formula, space group, system, functional, remark, result
carbon on the oxygen site near the interface of a-HfO2 on a-In2O3, -, 2.3 Å into the amorphous In2O3 from interface 1, r2SCAN meta-GGA, one site in one model; one charge is only metastable; the glass itself may hold the carrier; includes a wider rearrangement of the stack; a lower state of another sort isn't counted; an unsure charge correction; the same calculation in HSE06 missed its lab check, thermodynamic transition level ε(+6/+4) relative to the valence band maximum of amorphous In2O3 1.76 eV
AlN, P63mc, "interstitial O at the threading screw (c-type) dislocation, Burgers vector [0001], line along [0001], lowest core structure found, one defect per 10.0 Å of line", HSE06 on r2SCAN geometries, the same calculation in r2SCAN missed its lab check in Si, binding energy to the dislocation in charge state 0 (positive = attractive) 6.23 eV; binding energy to the dislocation in charge state +2 (positive = attractive) 6.78 eV; binding energy to the dislocation in charge state -2 (positive = attractive) 5.81 eV